DFT results

RPBE//r2SCAN+rVV10 run on α-cristobalite SiO2(101) with 4.9 single silanols per nm², etch step (*O)HfF3 + HF(g) + H2O(g) → *OH + HfF4(g) + H2O(g) (HF breaking the last Hf-O back bond, with H2O as the proton's relay; once the site has reacted with 2 HF; Hf in place of the reacting Si atom; the site also has a dative bond to *OH), 1.63 nm² cell (remark: r2SCAN+rVV10 missed its lab check on barriers; a barrierless path may exist; a higher saddle may lie on the way; the reference surface relaxed to a lower form; the saddle covers only a later part of the step) finished: activation energy relative to the start of the reaction path = 0.83 eV, transition-state energy minus the sum of the isolated reactant energies = 0.38 eV, overall Ea (max. rise from any state to a later one, incl. desorption) = 1.07 eV
r2SCAN+rVV10 run on mono-F-terminated Si(100)-(2×1) (one F bonded to each dimer atom), etch step (*O)(*Si)(*SiF)SiF + F(g) → (*Si)(*SiF)SiF2 + *O• (F• breaking the Si-O back bond, from the Si side; O inserted in one of its back bonds), 1.18 nm² surface cell (remark: this method missed its lab check on barriers; no saddle was found; semilocal DFT tends to lower or remove radicals' barriers) finished: activation energy from the initial state = 0.00 eV